Computed values

Crystal  Symmetry  Case  Functional  Result
Mo4 S2 Se1 Te5  P3m1, no. 156  +1% axial strain in the [11-20] direction  rev-vdW-DF2  ΔE vs. the undeformed cell 0.810 meV/atom; axial stress under uniaxial loading (tensile positive) 1.275 GPa
ordered Sn0.5Ge0.5O2  Cmmm, no. 65  +1% biaxial strain parallel to (001)  DFT-PBEsol  ΔE vs. the undeformed cell 1.913 meV/atom; mean in-plane stress (negative in compression) 3.153 GPa
ScNbSn4  I422  +1.5% biaxial strain in the (110) plane  MACE-MPA-0 (machine-learned potential)  ΔE vs. the undeformed cell 3.323 meV/atom; mean in-plane stress (negative in compression) 1.462 GPa
Be1 Na1 Sb1  P63/mmc, no. 194  -2.4% biaxial (0001) strain at constant perpendicular cell length  DFT-PBEsol  ΔE vs. the undeformed cell 14.82 meV/atom; mean in-plane stress (negative in compression) -4.344 GPa